According to HSE06 ΔSCF, an Al atom (bonded to 4 O at 1.69 to 1.83 Å; 5.2 Å into the amorphous Al2O3 from the interface) in a stack of amorphous HfO2 on amorphous Al2O3 (remark: atoms' shifts narrowly missed their lab check; one small model of the interface; the frozen core made Al's shifts 12% off in test molecules) has a core-level Al 2p binding-energy shift (relative to the mean line inside the amorphous Al2O3) of 0.25 eV.